Q: What does HSE06 give for a substitutional carbon defect (C_Si) near the SiO₂-on-SiC interface (4H polytype, (11̄00) plane) (2.8 Å into the 4H-SiC from interface 1, at a site bonded to 4 C, Fermi level at the VBM of 4H-SiC, against graphite and Si) (remark: one site in one model; not converged with the cell's size; not checked against measurements)?
A: The E^f (q = -2) is 11.00 eV.

Task: estimate the harmonic transition-state theory on r²SCAN+rVV10//rev-vdW-DF2 result for SiClI₃* → SiI₃* + Cl* on Co/Si-terminated CoSi(100) (remark: the same calculation in rev-vdW-DF2 missed its lab check on barriers; the slab's lower magnetic state isn't used).
Answer: log₁₀(k_−1/s⁻¹), reverse step, per site with θ = 1 for each reacting adsorbate, T = 300 °C 0.0 and common logarithm of the reaction probability per molecule striking the surface from the gas at 300 °C 0.0

Q: What does HSE06-D3(BJ)//r²SCAN+rVV10 give for the reaction [C2F3O2]* + Hf(NMe2)4 → NMe2* + [C2F3O2]Hf(NMe2)3* (Hf(NMe2)4 = tetrakis(dimethylamido)hafnium) at a full inhibitor layer of CF3COOH (bound by CF3COOH + OH* → C2O2F3* + H2O; 4.2 per nm²), less one molecule per cell, on a-HfO₂ slab with 6.7 surface OH per nm² (1.19 nm² supercell) (remark: not checked against measurements; from a constrained structure, not a true saddle; one patch of a glass that a learned potential made; the constraint may raise the top)?
A: The transition-state energy relative to the separated reactants is -0.26 eV and the energy barrier with respect to the adsorbed state is 0.61 eV.

Q: What does r²SCAN give for TiSi₂ (titanium silicide) (#70) (C54 structure, axes b < a < c, in biaxial tension in (100), equal strains in the plane, free along its normal) (remark: past the first instability in r2SCAN)?
A: The perpendicular strain ε⊥ at an in-plane biaxial strain of 10% is -1.6 %, the perpendicular strain ε⊥ at an in-plane biaxial strain of 12% is -2.4 %, the perpendicular strain ε⊥ at an in-plane biaxial strain of 14% is -3.5 % and the perpendicular strain ε⊥ at an in-plane biaxial strain of 16% is -6.2 %.